Calculated properties

Q: What does LDA give for indium aluminum oxide (In3AlO6) [R3, #146] ((10-10) plane strained biaxially by +1%)?
A: The E_strain is 1.816 meV/atom and the mean biaxial stress (tension positive) is 2.889 GPa.

Q: What does SevenNet-l3i5 (machine-learned potential) give for zirconium titanium vanadium nitride (ZrTi2V2N5) [Immm, #71] ((001) plane strained biaxially by -0.5%)?
A: The E_strain is 0.667 meV/atom and the mean biaxial stress (tension positive) is -2.263 GPa.

Q: What does r²SCAN give for the Ti-W compound TiW [Cmmm, #65] (ε_[010] = +3%, uniaxial) (remark: doubtful)?
A: The E_strain is 9.392 meV/atom.

Task: estimate the SevenNet-0 (machine-learned potential) result for the Co-Pd-Pt-Ni compound Co2PdPtNi2 [P3m1, #156] (ε_[0001] = +0.8%, uniaxial).
Answer: E_strain 0.753 meV/atom and uniaxial stress (+ tensile, − compressive) 2.401 GPa

Q: What does PET-MAD-S 1.6 (machine-learned potential) give for the Ni-Cu compound NiCu2 [I4/mmm, #139] ((001) plane strained biaxially by -0.8%)?
A: The E_strain is 0.709 meV/atom and the mean biaxial stress (tension positive) is -1.361 GPa.

Task: estimate the PET-OMat-S (machine-learned potential) result for scandium indium nitride (ScInN2) [Pm, #6] (+3% [100] uniaxial strain, lateral dimensions fixed).
Answer: E_strain 10.80 meV/atom and uniaxial stress (+ tensile, − compressive) 9.149 GPa

Q: What does PBEsol give for strontium hafnium titanium oxide (Sr2HfTiO6) [P4/mmm, #123] (ε_[110] = +0.5%, uniaxial)?
A: The E_strain is 0.278 meV/atom and the uniaxial stress (+ tensile, − compressive) is 1.585 GPa.

Task: estimate the LDA result for Pb8 S2 Se3 Te3 [Pmm2, #25] (ε_[001] = +1%, uniaxial).
Answer: E_strain 0.677 meV/atom and uniaxial stress (+ tensile, − compressive) 0.730 GPa